r²SCAN+D3(BJ)-ATM run on Cd₂Cu₂Ba₂S₅ (No. 12) finished: hole effective mass mh* harmonically averaged over directions = 0.740 m_0
GLLB-SC run on Ti3Pt4Bi4 (I-42m) finished: hole effective mass mh* harmonically averaged over directions = 0.575 m_0
PBEsol run on ilmenite-type MgGeO3 (R-3) finished: hole effective mass mh* harmonically averaged over directions = 1.960 m_0
WC run on SrLi2SiTe4 (I222) finished: hole effective mass mh* harmonically averaged over directions = 0.416 m_0
r2SCAN run on ordered Mg₀.₄Zn₀.₆S (No. 44), +1% uniaxial strain along [010], other dimensions held finished: hole effective mass mh* harmonically averaged over directions = 0.569 m_0, energy relative to the unstrained structure = 0.680 meV per atom, uniaxial stress (tension positive) = 1.171 GPa
rSCAN run on ZrHfO₂Se₂ (No. 25) finished: hole effective mass mh* harmonically averaged over directions = 0.429 m_0
r²SCAN+D3(BJ) run on C₆H₂₂N₂O₆P₂ (No. 14) (remark: doubtful) finished: hole effective mass mh* harmonically averaged over directions = 5.824 m_0
TASK run on La2WO6 (Pmn21), -2.25% biaxial strain in the (001) plane, other dimensions held (remark: doubtful) finished: hole effective mass mh* harmonically averaged over directions = 2.554 m_0
optB88-vdW run on C₂₀H₂₈Br₂O₄ (No. 14), at 2 GPa (remark: doubtful) finished: hole effective mass mh* harmonically averaged over directions = 3.671 m_0
HSE06 run on CuLi₃Cl₆ (No. 146) finished: hole effective mass mh* harmonically averaged over directions = 1.112 m_0, largest single-site spin moment (m_max) = 0.803 Bohr magnetons
r2SCAN run on beta-TiAl₂O₅, +1.2% biaxial strain in the (001) plane finished: hole effective mass mh* harmonically averaged over directions = 1.016 m_0, energy relative to the unstrained structure = 3.403 meV per atom, ⟨σ∥⟩ (tension positive) = 4.698 GPa
PBEsol+D3(BJ) run on C₁₂H₁₈Cd₂Cl₄N₆Te₂ (No. 2) (remark: doubtful) finished: hole effective mass mh* harmonically averaged over directions = 1.568 m_0
r²SCAN+D3(BJ) run on C₁₆H₂₂Br₆F₂As₂Sn (No. 2) (remark: doubtful) finished: hole effective mass mh* harmonically averaged over directions = 3.954 m_0
rVV10 run on C₅FeO₅ (No. 15), at 3 GPa (remark: doubtful) finished: hole effective mass mh* harmonically averaged over directions = 5.102 m_0
r2SCAN run on MnAg₂SiSe₄ (No. 82) (remark: doubtful) finished: hole effective mass mh* harmonically averaged over directions = 1.241 m_0
LDA run on C₂H₆N₄Se₂ (No. 14) finished: hole effective mass mh* harmonically averaged over directions = 1.405 m_0